Simulation summary

## adsorbate-free W (110) facet, Br atom (bonded to 3 W of the surface; one of 2 alike) of reacted TiBr4 (split into Br2Ti (on W) and 2 × Br (on W)), θ = 0.88 nm⁻²
PBEsol ΔSCF on r2SCAN+rVV10 geometries results
remark: its lab check passed, but had no case like this; other products may be lower
core-level Br 3d5/2 binding energy (from the Fermi level, calibrated to one measured line): 69.97 eV

## bare GaN(10-10), Br atom (bonded to H, and to Ga of the surface) of intact adsorbed HBr, coverage 1.01 per nm²
r2SCAN ΔSCF on r2SCAN+rVV10 geometries results
remark: its lab check passed, but had no case like this; at best metastable, as a reacted form is lower
core-level Br 3d5/2 binding energy (from the vacuum level of the adsorbate-free surface, calibrated to one measured line): 76.61 eV

## Ru(0001)-(2×2) with 0.25 ML of O in hcp sites, Br atom (bonded to Si, and to Ru of the surface; one of 3 alike) of intact adsorbed SiBr4, θ = 0.99 nm⁻²
r2SCAN ΔSCF on r2SCAN+rVV10 geometries results
remark: its lab check passed, but had no case like this; at best metastable, as a reacted form is lower
core-level Br 3d5/2 binding energy (from the Fermi level, calibrated to one measured line): 69.29 eV

## MgO with a hydroxylated (111) face carrying bridging OH at an areal density of 13.1 nm⁻², Br atom (no bond to the surface; accepting 3 H bonds from O) of reacted HBr (split into Br (with no bond to the surface) and H (on O)), θ = 1.09 nm⁻²
HSE06 ΔSCF on r2SCAN+rVV10 geometries results
remark: its lab check passed, but had no case like this; other products may be lower
core-level Br 3d5/2 binding energy (from the vacuum level of the adsorbate-free surface, calibrated to one measured line): 70.69 eV

## zinc-blende ZnS(110) at 1 ML H2S (one per top Zn), a third of it split into SH and H, Br atom (bonded to Zn of the surface; accepting 2 H bonds from S) of reacted HBr (split into Br (on Zn) and H (on S)), θ = 0.82 nm⁻²
HSE06 ΔSCF on r2SCAN+rVV10 geometries results
remark: its lab check passed, but had no case like this; the surface is metastable, as it has a lower form; other products may be lower
core-level Br 3d5/2 binding energy (from the vacuum level of the adsorbate-free surface, calibrated to one measured line): 73.24 eV

## SiO2 on Si3N4, added Br atom (bonded to 1 Si at 2.19 Å; 1.0 Å into the amorphous SiO2 from the interface) at a Si dangling bond (backed by two N and one O) with added Br (charge 0; 0.2 Å into the amorphous SiO2 from the interface) in a stack
HSE06 ΔSCF results
remark: atoms' shifts narrowly missed their lab check; one small model of the interface
core-level Br 3d5/2 binding energy (from the valence band maximum of amorphous Si3N4, calibrated to one measured line): 67.83 eV